{"compound": "monoclinic HfO₂(-111) hydroxylated to 2.3 bridged and 2.3 terminal OH groups/nm²", "system": "O atom (bonded to C, and to Hf of the surface) of intact adsorbed butanal, θ = 0.76 nm⁻²", "method": "r2SCAN+rVV10", "remark": "a bond of the surface opens", "bonded O–C distance [Å]": 1.37, "O–Hf(surf) bond length [Å]": 2.02, "height relative to the topmost heavy atom of the surface before adsorption [Å]": 0.2}